Computed values

Formula & Space group & Theory & Result \\
\hline
Sc8As4S3 & C2/m, #12 & r²SCAN & bulk modulus B 88 GPa \\
La2MoO6 & P21/c, #14 & r²SCAN & formation energy -3.09 eV per atom \\
Pd2Cu2Zn3 & C2/m, #12 & r²SCAN & magnitude of CQ(Cu) 9.93 MHz; highest-frequency Cu NQR line 5.44 MHz \\
MgHfRhPd & F-43m & r²SCAN & absorption cross section per unit volume of a small sphere in water from 400 to 700 nm 22 μm²/μm³; absorption cross section per unit volume of a small sphere in water from 700 to 1350 nm 6.8 μm²/μm³ \\
Rb3Tl3MgCl8 & R-3m, #166 & r2SCAN+rVV10 & conduction-band density-of-states effective mass 2.8 m_e; CB effective density of states at 300 K 1.2e+20 cm^-3; energy offset of the second conduction band from the first 0.27 eV; hole effective mass mp* 1.7 m_e; density of states effective mass of holes 5.7 m_e; Nv at 300 K 3.4e+20 cm^-3 \\
Cs2NiO2 & I4/mmm, #139 & r2SCAN+U+rVV10 & hole effective mass mh* in the (001) plane 24 m_e; mh* along c 15 m_e \\
GdCrSeO6 & P-31c & HSE & highest Gd on-site moment magnitude within atom-centered spheres 6.88 Bohr magnetons; highest Cr on-site moment magnitude within atom-centered spheres 2.41 Bohr magnetons \\
LiPt(SO4)2 & C2/m, #12 & r²SCAN & effective mass of holes in the b direction 3.8 m_e; mh* along a 10 m_e \\
RbBa2Mn2F11 & I4/mmm, #139 & r2SCAN+U & average net Bader charge per Rb atom 0.95 e; average net Bader charge per Ba atom 1.74 e; average net Bader charge per Mn atom 2.02 e; average net Bader charge per F atom -0.77 e \\
LaAg2Al5 & Immm, #71 & r²SCAN & ρλ product along the least favorable axis 24.3 ×10⁻¹⁶ Ω m² \\
kyanite (Al2SiO5) & P-1, #2 & r²SCAN & energy separation between the two highest valence bands 0.03 eV \\
Cs3K2TcO6 & C2/m & r²SCAN & ΔE_hull 26 meV per atom; cohesive energy of the solid 3.88 eV per atom; density 4.80 g/cc \\
Mn4Ni5Zn & P4/mmm, #123 & r²SCAN & volume dependence of the magnetic moment, ∂ln m/∂ln V 0.37; hydrostatic bulk modulus 155 GPa \\
TlScVCl6 & P-31c, #163 & r2SCAN+U+rVV10 & magnitude of the V spin magnetic moment with spin-orbit coupling 2.48 Bohr magnetons \\
Fe3Pt4Ag & P4/mmm, #123 & r²SCAN & mean Bader basin volume V_Bader of Fe 9.9 Å3; mean Bader basin volume V_Bader of Pt 17.8 Å3; mean Bader basin volume V_Bader of Ag 14.8 Å3 \\
Li2PaNpS4 & P2/m, #10 & r²SCAN & shortest Li–S distance 2.71 Å; shortest Pa–S distance 2.75 Å; shortest Np–S distance 2.81 Å \\